DFT results

Task: estimate the MACE-MPA-0 (machine-learned potential) result for CrFe4Ir4 (I4/mmm).
Answer: G_VRH 110.8 GPa, Young's modulus (Voigt–Reuss–Hill average) 281.0 GPa, stiffness matrix element C11 336.7 GPa, stiffness matrix element C12 104.4 GPa, stiffness matrix element C13 156.3 GPa and stiffness matrix element C33 316.1 GPa

Q: What does hybrid DFT (HSE06) give for Zn4Ge4TeSe3 (P3m1) (remark: doubtful: this method may have relaxed the cell to another structure than the given one)?
A: The G_VRH is 9.26 GPa, the Young's modulus (Voigt–Reuss–Hill average) is 23.34 GPa, the stiffness matrix element C11 is 24.67 GPa, the stiffness matrix element C12 is 10.10 GPa, the stiffness matrix element C13 is 11.33 GPa and the stiffness matrix element C33 is 33.19 GPa.

Q: What does SevenNet-l3i5 (machine-learned potential) give for rock-salt NpS?
A: The G_VRH is 34.15 GPa, the Young's modulus (Voigt–Reuss–Hill average) is 90.80 GPa, the stiffness matrix element C11 is 179.8 GPa, the stiffness matrix element C12 is 43.17 GPa, the stiffness matrix element C44 is 20.63 GPa and the Poisson's ratio ν_H in the Hill approximation is 0.329.

Task: estimate the PET-OMat-S (machine-learned potential) result for Mg2Au3Bi (P4/mmm).
Answer: G_VRH 19.50 GPa, Young's modulus (Voigt–Reuss–Hill average) 54.03 GPa, stiffness matrix element C11 88.24 GPa, stiffness matrix element C12 70.57 GPa, stiffness matrix element C13 75.04 GPa and stiffness matrix element C33 94.19 GPa